Simulation summary

clean Ru(0001), surface Ru atom (bonded to 9 Ru, and to N of the adsorbate; level with the adsorbate-free surface's top heavy atom; one of 3 alike) beside intact adsorbed benzotriazole, coverage 0.99 per nm²
functional: r2SCAN+rVV10
min. Ru-Ru bond distance: 2.59 Å
longest Ru-Ru bond distance: 2.75 Å
Ru(surface)-N(adsorbate) bond distance: 2.26 Å